Simulation summary

wurtzite Si0.5Ge0.5 (P63mc, hexagonal) | rSCAN | E_form: 0.0 eV/atom
ordered AlAs0.5P0.5 (P3m1, trigonal), ordered, space group P3m1, 33% unlike pairs | r²SCAN (remark: doubtful: it includes the strain energy of another functional's geometry) | E_form: -0.7 eV/atom
InGa2As3 (P63mc, hexagonal) | PBEsol+D3(BJ) (remark: doubtful: it includes the strain energy of another functional's geometry) | E_form: -0.2 eV/atom
Mn2Ni4InGa (R-3m, rhombohedral) | MACE-MPA-0 (machine-learned potential) | E_form: -0.2 eV/atom
HfTiCN (P3m1, trigonal) | PW91 | E_form: -1.3 eV/atom
MgLiSn (F-43m) | PET-OMat-S (machine-learned potential) | E_form: -0.1 eV/atom
MgHfBi2 (R-3m) | r2SCAN+rVV10 | E_form: -0.1 eV/atom
Ag5NiSn2 (Pm, monoclinic) | GGA-PBEsol | E_form: 0.0 eV/atom
Pt4Si3Ge (Pm) | revTPSS (remark: doubtful: it includes the strain energy of another functional's geometry) | E_form: -0.6 eV/atom
Ru3NiCuAl3 (Amm2, orthorhombic) | RPBE (remark: doubtful: it includes the strain energy of another functional's geometry) | E_form: -0.4 eV/atom
CuSbS2 (R-3m, rhombohedral) | PBEsol+SOC | E_form: -0.2 eV/atom; vs experimental value: CuSbS2 (Pnma): formation enthalpy -119 kJ/mol, or -0.308 eV/atom (298 K, EMF)
MnSbSe2I (C2/m, monoclinic), ferromagnetic order | r²SCAN | E_form: -0.6 eV/atom